First-principles data

GaAu$_{2}$LaGe (I4mm, #107)
functional: r2SCAN
V/N: 20.9 Å^3/atom